Computed values

Within RPBE, the symmetric tilt grain boundary (11-22)[1-100] in hexagonal close-packed ruthenium (stretched perpendicular to the GB plane at 0 K, in-plane lattice parameters fixed, bicrystal of 44 sites, 4.7 Å minimum width, GBs 13 Å apart, energy cutoff of 450 eV, strain measured from the undoped bicrystal length, tension taken as positive) (remark: not fully relaxed; a rearranged structure's, as it has already given way in part) is found to have a normal stress at 19.5% elongation of 22.2 GPa, a normal stress at 21% elongation of 21.6 GPa and a normal stress at 24% elongation of 21.2 GPa.
Within RPBE, the Σ5 (310)[001] symmetric tilt grain boundary in bcc Mo (stretched perpendicular to the GB plane at 0 K, in-plane lattice parameters fixed, bicrystal of 52 sites, 5.2 Å minimum width, GBs 13 Å apart, energy cutoff of 520 eV, strain measured from the undoped bicrystal length, tension taken as positive) (remark: not fully relaxed) is found to have a normal stress at 11.25% elongation of 16.7 GPa and a normal stress at 12% elongation of 16.3 GPa.
perfect-lattice fcc Cu (tension normal to (221) at 0 K, lateral lattice fixed, no shear, smallest cell so no slip is possible, tensile stress positive) was studied in RPBE, where its normal stress at 30% elongation equals 17.0 GPa and its normal stress at 33% elongation equals 16.4 GPa.
Within GGA-PBEsol, an fcc Au bicrystal with Σ9 (221)[1-10] symmetric tilt grain boundaries (stretched perpendicular to the GB plane at 0 K, in-plane lattice parameters fixed, bicrystal of 76 sites, 5.8 Å minimum width, GBs 13 Å apart, energy cutoff of 450 eV, strain measured from the undoped bicrystal length, tension taken as positive) (remark: not fully relaxed) is found to have a normal stress at 18% elongation of 9.1 GPa.
a perfect crystal of fluorite NiSi2 (pulled normal to (113) at 0 K with the lateral lattice held and no shear, in its smallest cell, which allows no slip, tension positive) was studied in r²SCAN, where its normal stress at 18% elongation equals 24.1 GPa, its normal stress at 21% elongation equals 25.2 GPa, its normal stress at 24% elongation equals 25.4 GPa, its normal stress at 24.75% elongation equals 25.3 GPa, its normal stress at 25.5% elongation equals 25.1 GPa and its normal stress at 27% elongation equals 24.7 GPa.
Within GGA-PBEsol, P solute occupying an interstice in the Σ3 (111)/[1-10] symmetric tilt GB of bcc W (P at one atom per 0.17 nm² of GB, loading along the GB normal at 0 K, no Poisson relaxation, 30-site bicrystal cell, narrowest dimension 4.5 Å, GB separation 14 Å, strain from clean bicrystal length L0, σ > 0 in tension) is found to have a normal stress at 14.25% elongation of 26.2 GPa.
Within RPBE, a perfect crystal of WC-type TaN (pulled normal to (0001) at 0 K with the lateral lattice held and no shear, in its smallest cell, which allows no slip, tension positive) is found to have a normal stress at 33.75% elongation of 100.5 GPa, a normal stress at 34.5% elongation of 100.1 GPa, a normal stress at 36% elongation of 99.1 GPa, a normal stress at 39% elongation of 95.8 GPa and a normal stress at 42% elongation of 91.3 GPa.